Calculated properties

At the DFT-HSE06 level, Co substituting for Pd in TiPd (P4/mmm) (1 in 16) (remark: doubtful: it includes the strain energy of another functional's geometry) shows a substitution energy of 1.37 eV.